DFT results

C30H18N6 (P-1, no. 2) | r2SCAN+rVV10 | shortest C–H distance: 1.08 angstrom | shortest C–N distance: 1.15 angstrom | NN C–C separation: 1.37 angstrom
Fe2Co5Si (Pbam, no. 55) | r²SCAN | shortest Co–Si distance: 2.36 angstrom | shortest Fe–Co distance: 2.39 angstrom
Fe3AlSi2 (P4/mmm, no. 123) | r²SCAN | shortest Fe–Si distance: 2.33 angstrom | shortest Fe–Al distance: 2.46 angstrom
simple cubic arsenic | r²SCAN | NN As–As separation: 2.71 angstrom
Sr2NiPd4Sn3 (P-4m2) | r²SCAN | shortest Ni–Pd distance: 2.63 angstrom | shortest Pd–Sn distance: 2.63 angstrom | shortest Sr–Pd distance: 3.44 angstrom
Zr5CS5 (C2/m, no. 12) | r²SCAN | shortest Zr–C distance: 2.23 angstrom | shortest Zr–S distance: 2.56 angstrom
HfZr2Ni2Pd2As4 (Pm, no. 6) | r²SCAN | shortest Ni–As distance: 2.35 angstrom | shortest Pd–As distance: 2.49 angstrom | shortest Zr–As distance: 2.60 angstrom | shortest Hf–As distance: 2.72 angstrom
Ba3Pt3Zn (Cmcm, no. 63) | r²SCAN | shortest Pt–Zn distance: 2.64 angstrom | NN Pt–Pt separation: 2.79 angstrom | shortest Ba–Pt distance: 3.10 angstrom
V3GaCN (P-3m1, no. 164) | r²SCAN | shortest V–C distance: 1.99 angstrom | shortest V–N distance: 2.01 angstrom | shortest V–Ga distance: 2.70 angstrom
MnSnGeO5 (C2/c, no. 15) | r2SCAN+U | shortest Ge–O distance: 1.75 angstrom | shortest Sn–O distance: 2.01 angstrom | shortest Mn–O distance: 2.06 angstrom
BaPdInGe2 (I4mm, no. 107) | r²SCAN | shortest Pd–Ge distance: 2.55 angstrom | shortest Pd–In distance: 2.75 angstrom | shortest Ba–Ge distance: 3.50 angstrom
Ba2EuB6O12 (R-3) | r²SCAN | shortest B–O distance: 1.32 angstrom | shortest Eu–O distance: 2.50 angstrom | shortest Ba–O distance: 2.79 angstrom
Sc6Pd7Al16 (Fm-3m, no. 225) | r²SCAN | shortest Pd–Al distance: 2.53 angstrom | shortest Sc–Al distance: 2.95 angstrom
Ca3GaAlSn2 (Imm2, no. 44) | r²SCAN | shortest Ga–Al distance: 2.43 angstrom | shortest Al–Sn distance: 2.67 angstrom | shortest Ga–Sn distance: 2.67 angstrom | shortest Ca–Ga distance: 3.23 angstrom | shortest Ca–Al distance: 3.26 angstrom
Cr2Rh9Cu (P4/mmm, no. 123) | r²SCAN | shortest Cr–Rh distance: 2.63 angstrom | NN Rh–Rh separation: 2.66 angstrom | shortest Rh–Cu distance: 2.67 angstrom
Ag2InAsS4 (P1, no. 1) | r²SCAN | shortest As–S distance: 2.29 angstrom | shortest In–S distance: 2.47 angstrom | shortest Ag–S distance: 2.58 angstrom
Er4Rh7Ge6 (Im-3m, no. 229) | r²SCAN | shortest Rh–Ge distance: 2.55 angstrom | shortest Er–Rh distance: 2.93 angstrom
ZrF4·3H2O (P-1) | r2SCAN+rVV10 | shortest O–H distance: 0.97 angstrom | shortest H–F distance: 1.56 angstrom | shortest Zr–F distance: 2.01 angstrom
Ca2ZrSe4 (Pbam, no. 55) | r2SCAN+rVV10 | shortest Zr–Se distance: 2.66 angstrom | shortest Ca–Se distance: 2.90 angstrom
BaCuAgSb2 (I-4m2, no. 119) | r2SCAN+rVV10 | shortest Ag–Sb distance: 2.74 angstrom | shortest Cu–Sb distance: 2.74 angstrom | shortest Ba–Sb distance: 3.66 angstrom
Ba4LaS5 (I4/m, no. 87) | r2SCAN+rVV10 | shortest La–S distance: 2.95 angstrom | shortest Ba–S distance: 3.13 angstrom
TaTl3Po4 (I-43m, no. 217) | r2SCAN+rVV10 | shortest Ta–Po distance: 2.69 angstrom | shortest Tl–Po distance: 3.44 angstrom
KPmSe2 (R-3m, no. 166) | r2SCAN+rVV10 | shortest Pm–Se distance: 2.95 angstrom | shortest K–Se distance: 3.29 angstrom
Sn2GeTe3 (Immm) | r2SCAN+rVV10 | shortest Ge–Te distance: 3.01 angstrom | shortest Sn–Te distance: 3.11 angstrom
Rb2NaTiCl6 (C2/m, no. 12) | r2SCAN+U+rVV10 | shortest Ti–Cl distance: 2.43 angstrom | shortest Na–Cl distance: 2.68 angstrom | shortest Rb–Cl distance: 3.43 angstrom
Sc6Sn2N (Fm-3m, no. 225) | r²SCAN | shortest Sc–N distance: 2.23 angstrom | shortest Sc–Sn distance: 3.17 angstrom
Ti2BiS (R3m, no. 160) | r²SCAN | shortest Ti–S distance: 2.40 angstrom | shortest Ti–Bi distance: 2.92 angstrom
Sc2ZrCu (P4/mmm, no. 123) | r²SCAN | shortest Sc–Cu distance: 2.81 angstrom | NN Zr–Zr separation: 3.19 angstrom
Au6SnSb2 (Fdd2) | r²SCAN | shortest Au–Sb distance: 2.71 angstrom | shortest Au–Sn distance: 2.74 angstrom | NN Au–Au separation: 2.76 angstrom
Li2AuNpO6 (C2/m) | r²SCAN | shortest Np–O distance: 1.81 angstrom | shortest Li–O distance: 1.96 angstrom | shortest Au–O distance: 1.98 angstrom
La4PTe3 (R-3m) | r2SCAN+rVV10 | shortest La–P distance: 3.00 angstrom | shortest La–Te distance: 3.19 angstrom
Ba2Rh2Ga3 (P21/c, no. 14) | r²SCAN | shortest Rh–Ga distance: 2.34 angstrom | shortest Ba–Ga distance: 3.27 angstrom